Calculated properties

Q: What does DFT-r2SCAN give for the Ca 2p XPS peak of rhombohedral calcium cobalt boride (Ca3Co7B2) in R-3m (reference: calcium, in space group 225)?
A: The binding energy from the Fermi level is 344.40 eV, the binding energy shift is -1.80 eV, the initial state part of the shift is -2.24 eV and the screening part of the shift is 0.44 eV.

Q: What does DFT-HSE06 give for the Ru 3d5/2 XPS peak of monoclinic strontium calcium ruthenium silicide (SrCaRu2Si4) in Pm?
A: The binding energy from the Fermi level is 277.65 eV.

Q: What does DFT-HSE06 give for the Zr 3d5/2 XPS peak of tetragonal Zr2Si (dizirconium silicide) in I4/mcm?
A: The binding energy from the Fermi level is 177.57 eV.

Task: estimate the DFT-r2SCAN result for the Ir 4f XPS peak of orthorhombic IrIn3 intermetallic in Pnma (reference: iridium, in space group 225).
Answer: binding energy from the Fermi level 59.91 eV, binding energy shift -0.89 eV, initial state part of the shift -1.16 eV and screening part of the shift 0.27 eV

Task: estimate the DFT-r2SCAN result for the Te 3d XPS peak of rhombohedral Sb8Te9 in R-3m (reference: NiTe2, in space group 164).
Answer: binding energy from the Fermi level 572.88 eV, binding energy shift 0.26 eV, initial state part of the shift -0.05 eV and screening part of the shift 0.31 eV

Q: What does DFT-r2SCAN give for the As 3d XPS peak of cubic ordered InSb0.125As0.875 in F-43m (reference: arsenic, in space group 166)?
A: The binding energy from the Fermi level is 40.21 eV, the binding energy shift is -1.49 eV, the initial state part of the shift is -1.50 eV and the screening part of the shift is 0.01 eV.

Q: What does DFT-r2SCAN give for the Ge 3d core level of Pt2Ge3 in Pnma (reference: germanium, in space group 227)?
A: The binding energy from the Fermi level is 29.03 eV, the binding energy shift is -0.33 eV, the initial state part of the shift is 0.01 eV and the screening part of the shift is -0.33 eV.

Q: What does DFT-r2SCAN give for the Fe 2p XPS peak of cubic iron aluminum silicide (Fe2Al3Si) in Fd-3m (reference: LaFePO, in space group 129)?
A: The binding energy from the Fermi level is 706.90 eV, the binding energy shift is 0.10 eV, the initial state part of the shift is 0.11 eV and the screening part of the shift is -0.01 eV.

Q: What does DFT-HSE06 give for the Mo 3d5/2 XPS peak of TbMo6Se8 Chevrel phase?
A: The binding energy from the Fermi level is 226.22 eV.

Q: What does DFT-r2SCAN give for the Nb 3d XPS peak of monoclinic niobium(IV) telluride in C2/m (reference: niobium, in space group 229)?
A: The binding energy from the Fermi level is 203.32 eV, the binding energy shift is 1.02 eV, the initial state part of the shift is 1.18 eV and the screening part of the shift is -0.16 eV.

Q: What does DFT-r2SCAN give for the Si 2p XPS peak of monoclinic ordered NiGe0.5Si0.5 in P2_1/m (reference: silicon, in space group 227)?
A: The binding energy from the Fermi level is 99.26 eV, the binding energy shift is 0.47 eV, the initial state part of the shift is 0.82 eV and the screening part of the shift is -0.35 eV.

Task: estimate the DFT-r2SCAN result for the Pd 3d XPS peak of cubic Pd3In7 intermetallic in Im-3m (reference: palladium, in space group 225).
Answer: binding energy from the Fermi level 336.72 eV, binding energy shift 1.64 eV, initial state part of the shift 0.90 eV and screening part of the shift 0.74 eV

Q: What does DFT-HSE06 give for the Al 2p3/2 XPS peak of perovskite Ti3AlC?
A: The binding energy from the Fermi level is 72.37 eV.

Q: What does DFT-r2SCAN give for the V 2p core level of V5Mo4Al in P4/mmm (reference: vanadium, in space group 229)?
A: The binding energy from the Fermi level is 512.37 eV, the binding energy shift is 0.27 eV, the initial state part of the shift is 0.26 eV and the screening part of the shift is 0.01 eV.

Q: What does DFT-r2SCAN give for the Rh 3d XPS peak of tetragonal Ti2Rh intermetallic in I4/mmm (reference: rhodium, in space group 225)?
A: The binding energy from the Fermi level is 307.59 eV, the binding energy shift is 0.39 eV, the initial state part of the shift is 0.16 eV and the screening part of the shift is 0.24 eV.

Q: What does DFT-r2SCAN give for the Ge 3d XPS peak of hexagonal yttrium germanide (Y5Ge3) in P6_3/mcm (reference: germanium, in space group 227)?
A: The binding energy from the Fermi level is 28.23 eV, the binding energy shift is -1.13 eV, the initial state part of the shift is -0.96 eV and the screening part of the shift is -0.17 eV.

Q: What does DFT-r2SCAN give for the Si 2p XPS peak of tetragonal gadolinium rhodium silicide (GdRh2Si2) in I4/mmm (reference: silicon, in space group 227)?
A: The binding energy from the Fermi level is 98.95 eV, the binding energy shift is 0.16 eV, the initial state part of the shift is 0.41 eV and the screening part of the shift is -0.26 eV.

Task: estimate the DFT-r2SCAN result for the Nb 3d XPS peak of mu-Nb7Co6 (reference: niobium, in space group 229).
Answer: binding energy from the Fermi level 202.78 eV, binding energy shift 0.48 eV, initial state part of the shift 0.48 eV and screening part of the shift 0.00 eV

Q: What does DFT-r2SCAN give for the Sb 3d XPS peak of tetragonal ordered InSb0.5As0.5 in P-4m2 (reference: antimony, in space group 166)?
A: The binding energy from the Fermi level is 527.28 eV, the binding energy shift is -0.92 eV, the initial state part of the shift is -1.11 eV and the screening part of the shift is 0.19 eV.

Q: What does DFT-r2SCAN give for the Rh 3d XPS peak of orthorhombic CaMgRhIn3 intermetallic in Pmma (reference: rhodium, in space group 225)?
A: The binding energy from the Fermi level is 306.49 eV, the binding energy shift is -0.71 eV, the initial state part of the shift is -1.13 eV and the screening part of the shift is 0.42 eV.

Q: What does DFT-HSE06 give for the Si 2p3/2 core level of BaPtSi in P213?
A: The binding energy from the Fermi level is 98.76 eV.

Q: What does DFT-r2SCAN give for the Ca 2p XPS peak of orthorhombic SrCa2Rh intermetallic in Cmcm (reference: calcium, in space group 225)?
A: The binding energy from the Fermi level is 345.53 eV, the binding energy shift is -0.67 eV, the initial state part of the shift is -1.01 eV and the screening part of the shift is 0.34 eV.

Q: What does DFT-HSE06 give for the Mo 3d5/2 XPS peak of cubic ordered W0.875Mo0.125 in Im-3m?
A: The binding energy from the Fermi level is 226.97 eV.

Task: estimate the DFT-r2SCAN result for the Co 2p XPS peak of cubic cobalt nickel silicide (Co7NiSi16) in Fm-3m (reference: CoTe2, in space group 164).
Answer: binding energy from the Fermi level 778.56 eV, binding energy shift 0.50 eV, initial state part of the shift 0.35 eV and screening part of the shift 0.14 eV